low-density amorphous InGaZnO4 (5.53 g/cm³), O atom (bonded to 2 Ga; 3.76 Å from the defect) at interstitial H (charge +1; as a hydroxyl; nearest metals In at 2.6 Å, In at 2.7 Å, Zn at 2.8 Å, Zn at 3.0 Å and In at 3.1 Å) by r2SCAN meta-GGA (remark: such values missed their lab check; a learned potential made the glass) => NQCC C_Q for ¹⁷O 4.88 MHz, quadrupolar asymmetry 0.88